Calculations on V_Ba^{×} (site 1 of 3) in orthorhombic Ba5Ag2Sn (Fmmm) (32-site supercell) with HSE06 hybrid DFT yield a near-Fermi-level density of states (DOS, window half-width ≈ 0.4 eV) of 0.736 states/eV per atom. With r2SCAN meta-GGA, we obtain for Co2PtTe4 (I41/amd) a near-Fermi-level density of states (DOS, window half-width ≈ 0.4 eV) of 0.409 states/eV per atom. With HSE06 hybrid DFT, we obtain for Lu2Ni2In (P4/mbm) a near-Fermi-level density of states (DOS, window half-width ≈ 0.4 eV) of 0.435 states/eV per atom. Calculations on Si_Ge (site 1 of 2) in trigonal Sc3UCo6Ge2 (P3m1) (16.7% Si substitution) with r2SCAN meta-GGA yield a near-Fermi-level density of states (DOS, window half-width ≈ 0.4 eV) of 0.974 states/eV per atom. With HSE03, we obtain for tetragonal SrCo2Ga2 (I4/mmm) a near-Fermi-level density of states (DOS, window half-width ≈ 0.4 eV) of 0.344 states/eV per atom. With r²SCAN+rVV10, we obtain for P substituting for Se (site 1 of 2) in NbWS3Se (P3m1) (12.5% P) (remark: doubtful: the cells may differ in a second way, such as a distortion that only some of them made, so their differences needn't come from the stated change) a near-Fermi-level density of states (DOS, window half-width ≈ 0.4 eV) of 0.433 states/eV per atom. With HISS, we obtain for V_Ba^{×} in tetragonal Ba2Ga7Sn (P-4m2) (30-site supercell) (remark: doubtful) a near-Fermi-level density of states (DOS, window half-width ≈ 0.4 eV) of 0.265 states/eV per atom. Calculations on Si_Bi (5-fold site) in triclinic BaRhPdBi2 (P-1) (substitution level 1/12) with HSE06 hybrid DFT yield a near-Fermi-level density of states (DOS, window half-width ≈ 0.4 eV) of 0.471 states/eV per atom. Calculations on a neutral Sn vacancy (site 1 of 2) in La9Co2Sn3 (P-3m1) (28-atom cell) with r2SCAN meta-GGA yield a near-Fermi-level density of states (DOS, window half-width ≈ 0.4 eV) of 0.992 states/eV per atom. With r²SCAN+rVV10, we obtain for S_N in cubic Zr4N (Pm-3m) (substitution level 1/8) a near-Fermi-level density of states (DOS, window half-width ≈ 0.4 eV) of 0.781 states/eV per atom. With HSE06 hybrid DFT, we obtain for cubic Co8MnAl3Ga4 (Pm-3m) a near-Fermi-level density of states (DOS, window half-width ≈ 0.4 eV) of 0.390 states/eV per atom, a spin polarisation near the Fermi level of -27.88 % and a maximum local spin moment of 3.681 Bohr magnetons. Calculations on Pd3PtCu4 (Im-3m) with N12 (remark: doubtful: the average over energy may be far from the value at the Fermi level itself, and can even change the other way) yield a near-Fermi-level density of states (DOS, window half-width ≈ 0.4 eV) of 1.133 states/eV per atom. Calculations on Al substituting for Pt in A15 Mo3Pt (Pm-3n) (1 in 8) with GAM yield a near-Fermi-level density of states (DOS, window half-width ≈ 0.4 eV) of 0.961 states/eV per atom. Calculations on Ti4AuSbN2 (P-6m2) with vdW-DF-cx yield a near-Fermi-level density of states (DOS, window half-width ≈ 0.4 eV) of 0.712 states/eV per atom. With r2SCAN meta-GGA, we obtain for Fe_Ni^{×} (site 6 of 9) in monoclinic Fe3Co3PdNi9 (Pm) (32-site supercell) a near-Fermi-level density of states (DOS, window half-width ≈ 0.4 eV) of 0.766 states/eV per atom, a spin polarisation near the Fermi level of -66.06 %, a net μ_spin per cell of 44.3 Bohr magnetons and a maximum local spin moment of 3.119 Bohr magnetons. Calculations on V_Ag^{×} in tetragonal AgCuAl3 (I4mm) (45-site supercell) with DFT (PBEsol) (remark: doubtful) yield a near-Fermi-level density of states (DOS, window half-width ≈ 0.4 eV) of 0.339 states/eV per atom. With HSE06 hybrid DFT, we obtain for In_i^{×} in tetragonal Ag9In2Ga (P4/mmm) (24-site supercell) (remark: doubtful) a near-Fermi-level density of states (DOS, window half-width ≈ 0.4 eV) of 0.229 states/eV per atom. With r²SCAN+SOC, we obtain for trigonal HfV3In2C2 (P3m1) a near-Fermi-level density of states (DOS, window half-width ≈ 0.4 eV) of 0.621 states/eV per atom. With r²SCAN+SOC, we obtain for a neutral Zn vacancy (site 1 of 3) in SrAg6Zn6 (C2/m) (26-atom cell) a near-Fermi-level density of states (DOS, window half-width ≈ 0.4 eV) of 0.327 states/eV per atom. With r2SCAN meta-GGA, we obtain for Zn_Tl in monoclinic TlTe (C2/c) (substitution level 1/16) (remark: doubtful) a near-Fermi-level density of states (DOS, window half-width ≈ 0.4 eV) of 0.179 states/eV per atom. Calculations on Sr substituting for Ba in Ba2Ir3O9 (I23) (1 in 4) with DFT (PBEsol) yield a near-Fermi-level density of states (DOS, window half-width ≈ 0.4 eV) of 0.553 states/eV per atom. Calculations on Sc substituting for Nb (site 3 of 3) in Nb3WS8 (Cm) (1 in 12) with SG4 yield a near-Fermi-level density of states (DOS, window half-width ≈ 0.4 eV) of 0.501 states/eV per atom. Calculations on Pt_i^{×} in tetragonal La2ScPt3Si4 (P-4m2) (30-site supercell) with r²SCAN+SOC yield a near-Fermi-level density of states (DOS, window half-width ≈ 0.4 eV) of 0.389 states/eV per atom. Calculations on Ir substituting for Pt (next to 1 Al, 7 Ni and 4 Pt) in Pt6Ni5Al (C2/m) (16.7% Ir) with HSE06 hybrid DFT yield a near-Fermi-level density of states (DOS, window half-width ≈ 0.4 eV) of 0.274 states/eV per atom, a spin polarisation near the Fermi level of -15.69 %, a net μ_spin per cell of 7.954 Bohr magnetons and a maximum local spin moment of 1.437 Bohr magnetons. Calculations on VPt2Pd6 (Fmmm) with r2SCAN meta-GGA yield a near-Fermi-level density of states (DOS, window half-width ≈ 0.4 eV) of 1.009 states/eV per atom. Calculations on V_Hf^{×} in tetragonal SrHfIr2Al (I-4m2) (25-site supercell) with r2SCAN meta-GGA yield a near-Fermi-level density of states (DOS, window half-width ≈ 0.4 eV) of 0.445 states/eV per atom. With r2SCAN meta-GGA, we obtain for orthorhombic ZrTaMo14 (Cmmm) a near-Fermi-level density of states (DOS, window half-width ≈ 0.4 eV) of 0.525 states/eV per atom. With DFT (PBEsol), we obtain for tetragonal Ti3VFe4 (P4/mmm) a near-Fermi-level density of states (DOS, window half-width ≈ 0.4 eV) of 0.838 states/eV per atom, a spin polarisation near the Fermi level of 22.30 % and a maximum local spin moment of 0.452 Bohr magnetons. Calculations on Fe_Ga in NaCl-type GaTe (substitution level 1/27) with HSE06 hybrid DFT (remark: doubtful) yield a near-Fermi-level density of states (DOS, window half-width ≈ 0.4 eV) of 0.328 states/eV per atom. Calculations on V_Te^{×} (next to 2 Ni) in monoclinic NiSnTe4 (P2/m) (24-site supercell) with GAM yield a near-Fermi-level density of states (DOS, window half-width ≈ 0.4 eV) of 0.523 states/eV per atom. With HSE06 hybrid DFT, we obtain for Ir_Pt (next to 12 Pt) in cubic Pt7Sn (Fm-3m) (substitution level 1/28) a near-Fermi-level density of states (DOS, window half-width ≈ 0.4 eV) of 0.736 states/eV per atom. Calculations on Ta_Cu in L12 Au3Cu (substitution level 1/8) with r²SCAN+SOC yield a near-Fermi-level density of states (DOS, window half-width ≈ 0.4 eV) of 0.415 states/eV per atom.